Calculated properties

Q: What does PET-OMat-S (machine-learned potential) give for Zr2BP (Cmcm)?
A: The V/N is 16.4 A^3/atom.

Task: estimate the MACE-MPA-0 (machine-learned potential) result for Ta2Co3Ag2 (R3m).
Answer: V/N 15.2 A^3/atom

Task: estimate the DFT (PBEsol) result for NaIn4I5 (R-3m).
Answer: V/N 38.3 A^3/atom

Task: estimate the r2SCAN meta-GGA result for VCu3 (P63/mmc).
Answer: V/N 12.4 A^3/atom